yttrium iron aluminum carbide Y2Fe2Al2C (space group C2/m) | DFT-r2SCAN (remark: metallic, and in good metals electrons carry most of the heat) | bulk over shear modulus: 1.63 | longitudinal sound speed: 5.83 km/s | transverse sound speed: 3.39 km/s | mean sound speed: 3.76 km/s | Debye temperature: 432 K | minimum lattice thermal conductivity: 1.0 W/(m K)
LuB12H12 (space group C2/c) | r2SCAN shifted to the HSE06 gap | refractive index at 589 nm (at 17° from c): 1.77 | refractive index at 589 nm (at 19° from a): 1.86 | refractive index at 589 nm (along b): 2.07
vanadium hydride VH2 (space group I4/mmm) | DFT-r2SCAN | states at the Fermi level per eV per atom of its element (V 3d): 1.18 | states at the Fermi level per eV per atom of its element (H 1s): 0.009
GeClF3 (space group P21) | r2SCAN+rVV10 | electron density of states mass: 0.73 m_e | effective density of conduction states at 300 K: 1.6e+19 per cm³ | distance to the next conduction band: 1.05 eV | hole mass: 13 m_e | hole density of states mass: 18 m_e | effective density of valence states at 300 K: 1.9e+21 per cm³
lanthanum nickel tin oxide La2NiSnO6 (space group R-3) | r2SCAN+U | mean electron mass: 2.50 electron masses
Ni3Ir (space group Pnma) | r2SCAN + SOC | magnetic anisotropy constant: 4.81 MJ/m³ | magnetic anisotropy energy: 0.47 meV per magnetic atom | magnetic anisotropy field: 18 T | magnetic hardness parameter: 3.65 | bound on the energy product: 90 kJ/m³ | spin magnetisation: 0.67 T
intermetallic Ba2IrAgZn6 (space group Fm-3m) | DFT-r2SCAN | electrons per atom (filled shells, Ba 5p): 6.0 | band centre from the Fermi level (filled shells, Ba 5p): -14.44 eV | electrons per atom (filled shells, Ir 5d): 8.7 | band centre from the Fermi level (filled shells, Ir 5d): -2.96 eV | electrons per atom (filled shells, Ag 4d): 9.8 | band centre from the Fermi level (filled shells, Ag 4d): -5.70 eV
Li2CuBrCl2 (space group Cmc21) | DFT-r2SCAN | energy of formation: -1.47 eV per atom
Pu2NI3 (space group C2/m) | DFT-HSE06 | calculated least direct gap: 1.40 eV
BiCr3(BO3)4 (space group R32) | r2SCAN+U shifted to the HSE06 gap | onset of direct absorption at 1 per μm: 4.63 eV | calculated onset above band gap: 0.31 eV | onset of direct absorption at 10 per μm: 4.83 eV | direct absorption at 589 nm: 0.00 per μm | efficiency of an ideal solar cell 0.5 μm thick by direct absorption: 0.0 %
intermetallic Hf3Tc2In (space group P4/mmm) | DFT-r2SCAN | permittivity at 633 nm (ε1): 21 | permittivity at 633 nm (ε2): 25
potassium cadmium chloride K4CdCl6 (space group R-3c) | r2SCAN+rVV10 shifted to the HSE06 gap | refractive index at long wavelengths: 1.64 | electronic permittivity: 2.69 | refractive index at 589 nm: 1.66 | birefringence at long wavelengths: 0.004 | birefringence at 589 nm: 0.004 | Abbe number: 45 [lab value: refractive index 1.5907 (at 589 nm, greatest principal value), size of the birefringence 0.0001]